When calcium magnesium oxide (space group No. 59) is calculated with Boltzmann equation in r²SCAN, the Wigner coherence term as a fraction of the total lattice thermal conductivity at 300 K (r2SCAN, Boltzmann transport) is 8.94 %, the κ$_L$ anisotropy (max/min) at 300 K from the r²SCAN phonon BTE is 1.42, the 300 K lattice thermal conductivity (LTC) in the lowest-κ direction from r2SCAN Boltzmann transport calculations is 5.44 W/m·K, the mean fractional phonon linewidth at T = 300 K from r²SCAN Boltzmann transport calculations is 5.52 % and the lattice thermal conductivity (κ$_{xx}$ + κ$_{yy}$ + κ$_{zz}$)/3 at 300 K in r2SCAN is 6.28 W/m·K. When Ra$_2$Y$_2$O$_5$ (space group No. 55) is calculated with Boltzmann equation in r²SCAN, the Wigner coherence term as a fraction of the total lattice thermal conductivity at 300 K (r2SCAN, Boltzmann transport) is 15.37 %, the κ$_L$ anisotropy (max/min) at 300 K from the r²SCAN phonon BTE is 1.16, the 300 K lattice thermal conductivity (LTC) in the lowest-κ direction from r2SCAN Boltzmann transport calculations is 2.07 W/m·K, the mean fractional phonon linewidth at T = 300 K from r²SCAN Boltzmann transport calculations is 4.07 % and the lattice thermal conductivity (κ$_{xx}$ + κ$_{yy}$ + κ$_{zz}$)/3 at 300 K in r2SCAN is 2.18 W/m·K. We ran Boltzmann equation in r²SCAN on CuHg$_2$InS$_4$ (space group No. 31) and found that its Wigner coherence term as a fraction of the total lattice thermal conductivity at 300 K (r2SCAN, Boltzmann transport) is 9.91 % and its mean fractional phonon linewidth at T = 300 K from r²SCAN Boltzmann transport calculations is 3.66 %. When CuNiSbS$_3$ (space group No. 19) is calculated with Boltzmann equation in r²SCAN+rVV10, the Wigner coherence term as a fraction of the total lattice thermal conductivity at 300 K (r2SCAN, Boltzmann transport) is 5.41 %, the κ$_L$ anisotropy (max/min) at 300 K from the r²SCAN phonon BTE is 1.68, the 300 K lattice thermal conductivity (LTC) in the lowest-κ direction from r2SCAN Boltzmann transport calculations is 2.22 W/m·K, the mean fractional phonon linewidth at T = 300 K from r²SCAN Boltzmann transport calculations is 1.71 % and the average lattice thermal conductivity at 300 K from the Boltzmann transport equation with r2SCAN is 2.73 W/m·K. We ran Boltzmann equation in r²SCAN+rVV10 on CaBi2O4 (space group C2/m) and found that its Wigner coherence term as a fraction of the total lattice thermal conductivity at 300 K (r2SCAN, Boltzmann transport) is 6.92 %, its κ$_L$ anisotropy (max/min) at 300 K from the r²SCAN phonon BTE is 2.33, its κ$_{lat}$ along the lowest-conductivity axis (T = 300 K, r2SCAN+rVV10) is 2.72 W/m·K, its mean fractional phonon linewidth at T = 300 K from r²SCAN Boltzmann transport calculations is 3.27 % and its average lattice thermal conductivity at 300 K from the Boltzmann transport equation with r2SCAN is 4.10 W/m·K. We ran Boltzmann equation in r²SCAN on Mg$_2$Ge$_2$AsP$_3$ (space group No. 5) and found that its Wigner coherence term as a fraction of the total lattice thermal conductivity at 300 K (r2SCAN, Boltzmann transport) is 0.51 %, its κ$_L$ anisotropy (max/min) at 300 K from the r²SCAN phonon BTE is 1.18, its 300 K lattice thermal conductivity (LTC) in the lowest-κ direction from r2SCAN Boltzmann transport calculations is 15.98 W/m·K, its mean fractional phonon linewidth at T = 300 K from r²SCAN Boltzmann transport calculations is 0.72 %, its average lattice thermal conductivity at 300 K from the Boltzmann transport equation with r2SCAN is 17.61 W/m·K and its direction-averaged κ$_L$ (r2SCAN, 300 K, 20 nm grains) is 3.68 W/m·K. We ran Boltzmann equation in r²SCAN on Ba$_3$MoN$_3$ (space group No. 176) and found that its Wigner coherence term as a fraction of the total lattice thermal conductivity at 300 K (r2SCAN, Boltzmann transport) is 5.03 % and its mean fractional phonon linewidth at T = 300 K from r²SCAN Boltzmann transport calculations is 3.49 %. When In$_2$Te$_2$Se (space group No. 9) is calculated with Boltzmann equation in r²SCAN+rVV10, the Wigner coherence term as a fraction of the total lattice thermal conductivity at 300 K (r2SCAN, Boltzmann transport) is 3.94 %, the κ$_L$ anisotropy (max/min) at 300 K from the r²SCAN phonon BTE is 1.67, the 300 K lattice thermal conductivity (LTC) in the lowest-κ direction from r2SCAN Boltzmann transport calculations is 1.33 W/m·K, the mean fractional phonon linewidth at T = 300 K from r²SCAN Boltzmann transport calculations is 1.85 % and the average lattice thermal conductivity at 300 K from the Boltzmann transport equation with r2SCAN is 1.78 W/m·K.